Simulation summary

crystal & symmetry & system & theory & remark & result & experiment \\
\hline
PbZrO$_{3}$ & Imma & O$_{\mathrm{i}}^{0}$, 30-atom cell & DFT (r2SCAN) & - & calculated max. energy gap near E$_{F}$ 1.895 eV; calculated highest occupied to lowest unoccupied eigenvalue gap 0.467 eV & - \\
BSe & - & C$_{\mathrm{B}}$ in a sheet, 1 in 32 & hybrid DFT (HSE06) & - & calculated max. energy gap near E$_{F}$ 2.173 eV; calculated highest occupied to lowest unoccupied eigenvalue gap 0.634 eV; net spin magnetisation per cell 1 μB; maximum atom-resolved spin moment 0.223 μB & - \\
W$_{2}$SSe$_{3}$ & P3m1 & - & HSEsol & - & calculated max. energy gap near E$_{F}$ 1.101 eV; calculated highest occupied to lowest unoccupied eigenvalue gap 1.101 eV & - \\
Ge2Si & C2221 & Bi substituting for Ge (site 2 of 3), 1 in 32 & hybrid DFT (HSE06) & - & calculated max. energy gap near E$_{F}$ 1.077 eV; calculated highest occupied to lowest unoccupied eigenvalue gap 0.000 eV & - \\
K$_{2}$LiBO$_{3}$ & C2 & Hg$_{\mathrm{B}}$, 1 in 4 & DFT-PBEsol & - & calculated max. energy gap near E$_{F}$ 2.739 eV; calculated highest occupied to lowest unoccupied eigenvalue gap 0.203 eV & - \\
CaLu$_{2}$O$_{4}$ & Cmcm & Y$_{\mathrm{Ca}}$, 1 in 4 & hybrid DFT (HSE06) & - & calculated max. energy gap near E$_{F}$ 4.254 eV; calculated highest occupied to lowest unoccupied eigenvalue gap 0.000 eV & - \\
CsRbAg$_{2}$HfSe$_{4}$ & P2 & Va$_{\mathrm{Ag}}^{0}$ (site 1 of 2), 36-atom cell & hybrid DFT (HSE06) & - & calculated max. energy gap near E$_{F}$ 2.671 eV; calculated highest occupied to lowest unoccupied eigenvalue gap 0.000 eV & - \\
Pt$_{3}$NiO$_{8}$ & - & two-dimensional (2D) nanosheet & hybrid DFT (HSE06) & - & calculated max. energy gap near E$_{F}$ 2.341 eV; calculated highest occupied to lowest unoccupied eigenvalue gap 2.341 eV & - \\
Cu$_{2}$HfSe$_{3}$ & P$\bar{1}$ & P$_{\mathrm{Se}}$ (next to 3 Cu and 3 Hf), 1 in 12 & MS-B86bl & - & calculated max. energy gap near E$_{F}$ 0.312 eV; calculated highest occupied to lowest unoccupied eigenvalue gap 0.000 eV & - \\
Ag$_{2}$SiTe$_{3}$ & Cm & Hg$_{\mathrm{Ag}}$, 1 in 12 & OFR2 & - & calculated max. energy gap near E$_{F}$ 0.342 eV; calculated highest occupied to lowest unoccupied eigenvalue gap 0.000 eV & - \\
tetragonal SrHfO$_{3}$ & - & Mn$_{\mathrm{Hf}}$, 1 in 6 & hybrid DFT (HSE06) & - & calculated max. energy gap near E$_{F}$ 3.278 eV; calculated highest occupied to lowest unoccupied eigenvalue gap 3.278 eV; net spin magnetisation per cell 3 μB; maximum atom-resolved spin moment 2.758 μB & undoped SrHfO3 (cubic perovskite, Pm-3m): band gap 6.1 eV \\
CsYIn2Cl6 & R3 & - & DFT (r2SCAN) & - & calculated max. energy gap near E$_{F}$ 3.644 eV; calculated highest occupied to lowest unoccupied eigenvalue gap 3.644 eV & - \\
CsAcTe2 & R-3m & Sb substituting for Te, 12.5% Sb & HISS & doubtful: the cells may be in different spin or electronic states, so their differences needn't come from the stated change & calculated max. energy gap near E$_{F}$ 1.598 eV; calculated highest occupied to lowest unoccupied eigenvalue gap 0.000 eV & - \\
8H-SiC & - & - & hybrid DFT (HSE06) & - & calculated max. energy gap near E$_{F}$ 2.691 eV; calculated highest occupied to lowest unoccupied eigenvalue gap 2.691 eV & band gap 2.86 eV (8H, indirect, exciton gap) \\
NaBi$_{2}$TaO$_{6}$ & R3 & - & RS-DDH & - & calculated max. energy gap near E$_{F}$ 4.652 eV; calculated highest occupied to lowest unoccupied eigenvalue gap 4.652 eV & - \\
Mg$_{2}$Pb$_{4}$S$_{5}$Se & Pmm2 & - & PBE0-1/3 & - & calculated max. energy gap near E$_{F}$ 2.253 eV; calculated highest occupied to lowest unoccupied eigenvalue gap 2.253 eV & - \\